DFT results

With r2SCAN+D3(BJ), we obtain for LaMnAs (P4/nmm) a net magnetization of 1.0 Bohr magnetons per atom.

Calculations on Ni5In (C2/m) with HSE06 (remark: doubtful: the cell isn't fully relaxed) yield a net magnetization of 0.7 Bohr magnetons per atom.

With MS2, we obtain for TiCrSi3C5 (P3m1) a net magnetization of 0.2 Bohr magnetons per atom.

Calculations on GdPd2In (Immm) with HSE06 yield a net magnetization of 1.8 Bohr magnetons per atom.